{"compound": "cubic PbSe2(110) slab", "space_group": "Pa-3, cubic", "system": "t_film = 5.1 Å", "method": "r2SCAN meta-GGA", "computed smallest direct gap [eV]": 1.395}
{"compound": "α-V2O5", "system": "Ge_{O} (1-fold site), sublattice concentration 1/20", "method": "DFT (PBEsol)", "net spin moment of the cell [μB]": 4, "largest spin moment on one atom [μB]": 0.656}
{"compound": "trigonal Zn2RuZr3(10-10) slab", "space_group": "P-3m1, trigonal", "system": "t_film = 15.9 Å", "method": "HSE06 hybrid DFT", "computed band gap [eV]": 0.0}
{"compound": "tetragonal InAg8(100) slab", "space_group": "I4/mmm, tetragonal", "system": "t_film = 17.3 Å", "method": "DFT (PBEsol)", "computed band gap [eV]": 0.0}
{"compound": "monoclinic Nb2PdS3Se3", "space_group": "Cm, monoclinic", "system": "sheet, 1 layer thick", "method": "rev-vdW-DF2", "density of states within about 0.2 eV of the Fermi level [states/eV per atom]": 0.196}
{"compound": "orthorhombic Zn2YGe2(001) slab", "space_group": "Cmcm, orthorhombic", "system": "t_film = 6.0 Å", "method": "DFT (PBEsol)", "mean distance to the nearest neighbour [Å]": 2.650, "distance between the film's outermost nuclei [Å]": 4.403, "shortest distance between two atoms [Å]": 2.493}
{"compound": "tetragonal Ca4SrBaP2Sb2", "space_group": "I4mm, tetragonal", "method": "LAK", "volume [Å³ per atom]": 38}
{"compound": "NiAs-type AlP", "space_group": "P63/mmc", "system": "Re substituting for Al, 1 in 24", "method": "rev-vdW-DF2", "density of states within about 0.4 eV of the Fermi level [states/eV per atom]": 0.236}
{"compound": "triclinic CdRbGeAs2(010) slab", "space_group": "P-1, triclinic", "system": "t_film = 15.6 Å", "method": "HSE06 hybrid DFT", "mean distance to the nearest neighbour [Å]": 2.688, "distance between the film's outermost nuclei [Å]": 13.96, "shortest distance between two atoms [Å]": 2.436}
{"compound": "cubic Pt4LaCa", "space_group": "F-43m, cubic", "system": "V_{Pt}^0, 24 atoms per supercell", "method": "r2SCAN meta-GGA", "mean outward shift of the defect site's first shell of neighbours [Å]": -0.023, "largest shift of a host atom [Å]": 0.054}
{"compound": "monoclinic Ni6Pd2Fe(001) slab", "space_group": "C2/m, monoclinic", "system": "t_film = 10.8 Å", "method": "vdW-DF-cx", "net moment [μB per atom]": 0.8}
{"compound": "trigonal ZnBaOS", "space_group": "P3m1, trigonal", "system": "N_{O}, sublattice concentration 1/9", "method": "DFT (PBEsol)", "net spin moment of the cell [μB]": 1, "largest spin moment on one atom [μB]": 0.521}